DFT results

With GFN1-xTB (tight binding), we obtain for AlGa5NAs5 (Pm, No. 6) an isotropic shear modulus μ (Hill approximation) of 30.08 GPa, a VRH Young's modulus of 77.45 GPa, a Poisson's ratio from the Hill-averaged bulk and shear moduli of 0.287, a theoretical Vickers hardness (Hv, empirical model) of 4.542 GPa, a vL (polycrystal) of 4.525 km s⁻¹ and a transverse acoustic velocity vT in polycrystalline form of 2.471 km s⁻¹.

Calculations on Al2CuCo (P4/mmm, No. 123) with MACE-MPA-0 (machine-learned potential) yield an isotropic shear modulus μ (Hill approximation) of 70.93 GPa, a VRH Young's modulus of 184.9 GPa, a second-order elastic constant C11 of 219.5 GPa, a second-order elastic constant C12 of 124.4 GPa, a second-order elastic constant C13 of 131.0 GPa and a second-order elastic constant C33 of 199.1 GPa.

With PET-OMat-S (machine-learned potential), we obtain for RuPd (P4/mmm, No. 123) (in the NiRu lattice) an isotropic shear modulus μ (Hill approximation) of 208.3 GPa, a VRH Young's modulus of 546.2 GPa, a second-order elastic constant C11 of 749.1 GPa, a second-order elastic constant C12 of 307.3 GPa, a second-order elastic constant C13 of 396.0 GPa and a second-order elastic constant C33 of 639.0 GPa.

Calculations on NiRhCo (P3m1) with SevenNet-0 (machine-learned potential) yield an isotropic shear modulus μ (Hill approximation) of 71.34 GPa, a VRH Young's modulus of 194.6 GPa, a second-order elastic constant C11 of 370.9 GPa, a second-order elastic constant C12 of 195.8 GPa, a second-order elastic constant C13 of 151.5 GPa and a second-order elastic constant C33 of 403.0 GPa.